Computed values

3C-SiC, Ni on the Si site, ground-state structure at each charge state q by DD-r2SCAN (remark: not checked against measurements) -> lowest principal elastic dipole moment at charge 0 (positive sign: defect expands the lattice) -2.2 eV, median of the three elastic dipole tensor eigenvalues for the defect with charge 0 (positive when the crystal tends to expand) 5.3 eV, maximum eigenvalue of the elastic dipole tensor Pij for q = 0 (positive = expansive) 5.3 eV
wurtzite GaN (P63mc), interstitial Ga, in its lowest form at each charge by DD-r2SCAN (remark: not checked against measurements) -> minimum principal component of the elastic dipole tensor, charge state +1, Fermi level at the valence band maximum (positive for expansion) 14.1 eV, elastic dipole P_mid (intermediate eigenvalue, positive for outward expansion of the crystal), charge +1, EF = VBM 22.0 eV, largest eigenvalue of the defect force-dipole tensor at charge +1, with the Fermi level at the valence band edge (positive when the defect expands the lattice) 38.3 eV
diamond cubic Si (Fd-3m), Pd on Si's site, in its lowest form at each charge by DD-r2SCAN (remark: the spin is unsure) -> minimum principal component of the elastic dipole tensor, charge state -1, Fermi level at the valence band maximum (positive for expansion) -8.3 eV, elastic dipole P_mid (intermediate eigenvalue, positive for outward expansion of the crystal), charge -1, EF = VBM -2.4 eV, largest eigenvalue of the defect force-dipole tensor at charge -1, with the Fermi level at the valence band edge (positive when the defect expands the lattice) 7.0 eV
rutile GeO2, Ga on the Ge site, ground-state structure at each charge state q by HSEsol (remark: not checked against measurements) -> minimum principal component of the elastic dipole tensor, charge state -1, Fermi level at the valence band maximum (positive for expansion) 2.2 eV, elastic dipole P_mid (intermediate eigenvalue, positive for outward expansion of the crystal), charge -1, EF = VBM 5.9 eV, largest eigenvalue of the defect force-dipole tensor at charge -1, with the Fermi level at the valence band edge (positive when the defect expands the lattice) 7.4 eV
beta-Ga2O3, Cl on the O site adjacent to N on the O site, ground-state structure at each charge state q by r2SCAN meta-GGA (remark: the pair may not be bound; not checked against measurements) -> minimum principal component of the elastic dipole tensor, charge state +2, Fermi level at the valence band maximum (positive for expansion) 10.3 eV, elastic dipole P_mid (intermediate eigenvalue, positive for outward expansion of the crystal), charge +2, EF = VBM 18.3 eV, largest eigenvalue of the defect force-dipole tensor at charge +2, with the Fermi level at the valence band edge (positive when the defect expands the lattice) 18.8 eV
cubic diamond (C), Br in an interstitial position, at the lowest point of the migration energy curve by r2SCAN meta-GGA (remark: this method missed its lab check) -> minimum principal component of the elastic dipole tensor, charge state +1, Fermi level at the valence band maximum (positive for expansion) 46.3 eV, elastic dipole P_mid (intermediate eigenvalue, positive for outward expansion of the crystal), charge +1, EF = VBM 50.3 eV, largest eigenvalue of the defect force-dipole tensor at charge +1, with the Fermi level at the valence band edge (positive when the defect expands the lattice) 101.9 eV
theta-TaN (P-6m2, #187), Al on the Ta site by RPBE (remark: not checked against measurements) -> lowest eigenvalue of the elastic dipole tensor (positive for lattice expansion) -3.9 eV, intermediate eigenvalue of the elastic dipole tensor (positive for lattice expansion) -3.9 eV, maximum eigenvalue of the elastic dipole tensor Pij (positive = expansive) -2.3 eV
low quartz (SiO2), N in an interstitial position, ground-state structure at each charge state q by HSE06 hybrid DFT (remark: not checked against measurements) -> minimum principal component of the elastic dipole tensor, charge state +1, Fermi level at the valence band maximum (positive for expansion) -0.1 eV, elastic dipole P_mid (intermediate eigenvalue, positive for outward expansion of the crystal), charge +1, EF = VBM 2.0 eV, largest eigenvalue of the defect force-dipole tensor at charge +1, with the Fermi level at the valence band edge (positive when the defect expands the lattice) 3.2 eV
diamond-cubic Ge (Fd-3m), interstitial Hf, in the lowest form on its migration path by DFT (PBEsol) (remark: the same calculation in r2SCAN missed its lab check) -> minimum principal component of the elastic dipole tensor, charge state +2, Fermi level at the valence band maximum (positive for expansion) 9.6 eV, elastic dipole P_mid (intermediate eigenvalue, positive for outward expansion of the crystal), charge +2, EF = VBM 9.6 eV, largest eigenvalue of the defect force-dipole tensor at charge +2, with the Fermi level at the valence band edge (positive when the defect expands the lattice) 13.8 eV
beta-Si3N4, Cr on the Si site, ground-state structure at each charge state q by r2SCAN meta-GGA (remark: the supercell may bias an open shell's anisotropy; not checked against measurements) -> lowest principal elastic dipole moment at charge 0 (positive sign: defect expands the lattice) 4.9 eV, median of the three elastic dipole tensor eigenvalues for the defect with charge 0 (positive when the crystal tends to expand) 8.3 eV, maximum eigenvalue of the elastic dipole tensor Pij for q = 0 (positive = expansive) 9.7 eV
zinc-blende GaAs (F-43m, #216), N on the As site adjacent to a vacant As site, at the lowest point of the migration energy curve by DD-r2SCAN (remark: a rival form or path lies close; the same calculation in r2SCAN missed its lab check) -> minimum principal component of the elastic dipole tensor, charge state +1, Fermi level at the valence band maximum (positive for expansion) -24.9 eV, elastic dipole P_mid (intermediate eigenvalue, positive for outward expansion of the crystal), charge +1, EF = VBM -14.9 eV, largest eigenvalue of the defect force-dipole tensor at charge +1, with the Fermi level at the valence band edge (positive when the defect expands the lattice) -9.6 eV
monoclinic HfO2, Mo in an interstitial position, ground-state structure at each charge state q by DD-r2SCAN (remark: the supercell may bias an open shell's anisotropy; not checked against measurements) -> minimum principal component of the elastic dipole tensor, charge state +1, Fermi level at the valence band maximum (positive for expansion) 13.1 eV, elastic dipole P_mid (intermediate eigenvalue, positive for outward expansion of the crystal), charge +1, EF = VBM 16.9 eV, largest eigenvalue of the defect force-dipole tensor at charge +1, with the Fermi level at the valence band edge (positive when the defect expands the lattice) 26.9 eV
theta-Al2O3, vacant Al site adjacent to H in an interstitial position, ground-state structure at each charge state q by r2SCAN meta-GGA (remark: not checked against measurements) -> minimum principal component of the elastic dipole tensor, charge state -2, Fermi level at the valence band maximum (positive for expansion) -18.8 eV, elastic dipole P_mid (intermediate eigenvalue, positive for outward expansion of the crystal), charge -2, EF = VBM 1.9 eV, largest eigenvalue of the defect force-dipole tensor at charge -2, with the Fermi level at the valence band edge (positive when the defect expands the lattice) 10.0 eV
zinc-blende Si0.5Ge0.5, Rh on the Si site, ordered phase of the alloy, minimum-energy defect configuration at each q by DD-r2SCAN (remark: the same atoms are lower as another defect; the spin is unsure; not checked against measurements) -> minimum principal component of the elastic dipole tensor, charge state -1, Fermi level at the valence band maximum (positive for expansion) -7.4 eV, elastic dipole P_mid (intermediate eigenvalue, positive for outward expansion of the crystal), charge -1, EF = VBM -6.0 eV, largest eigenvalue of the defect force-dipole tensor at charge -1, with the Fermi level at the valence band edge (positive when the defect expands the lattice) 10.0 eV
wurtzite ZnO, C in an interstitial position, at the lowest point of the migration energy curve by DFT (PBEsol) (remark: a rival form or path lies close; not checked against measurements) -> minimum principal component of the elastic dipole tensor, charge state +2, Fermi level at the valence band maximum (positive for expansion) 15.6 eV, elastic dipole P_mid (intermediate eigenvalue, positive for outward expansion of the crystal), charge +2, EF = VBM 19.7 eV, largest eigenvalue of the defect force-dipole tensor at charge +2, with the Fermi level at the valence band edge (positive when the defect expands the lattice) 27.9 eV
monoclinic ZrO2, Tc on the Zr site, ground-state structure at each charge state q by HSE06 hybrid DFT (remark: the supercell may bias an open shell's anisotropy; not checked against measurements) -> minimum principal component of the elastic dipole tensor, charge state -1, Fermi level at the valence band maximum (positive for expansion) -5.8 eV, elastic dipole P_mid (intermediate eigenvalue, positive for outward expansion of the crystal), charge -1, EF = VBM -1.3 eV, largest eigenvalue of the defect force-dipole tensor at charge -1, with the Fermi level at the valence band edge (positive when the defect expands the lattice) 4.3 eV